First-principles data

[PBEsol ΔSCF on r2SCAN+rVV10 geometries] OH-terminated m-ZrO2(-111) (4.5 bridging OH nm⁻²), S atom (bonded to 2 H, and to Zr of the surface; donating an H bond to O) of intact adsorbed H2S, 0.75 nm⁻² coverage (remark: not checked against measurements; at best metastable, as a reacted form is lower): core-level S 2p3/2 binding-energy shift (relative to S bonded to 2 H in gaseous H2S) = -1.59 eV